DFT results

Within HSEsol, Ir<sub>3</sub>Co<sub>4</sub> intermetallic [R3m, no. 160] is found to have a magnetic moment of 1.23 μB/atom.
Mn<sub>4</sub>NiC<sub>2</sub>As [P-6m2, no. 187] was studied in BEEF-vdW, where its magnetic moment equals 1.13 μB/atom.
silver cobalt tin sulfide (Ag<sub>2</sub>CoSnS<sub>4</sub>) [I-4, no. 82] (+1% biaxial strain in the (001) plane) was studied in HSEsol, where its magnetic moment equals 0.00 μB/atom.
Within DFT-LDA, FeCoPd<sub>6</sub> intermetallic [P4/mmm, no. 123] (at 7.5 GPa) is found to have a magnetic moment of 0.85 μB/atom.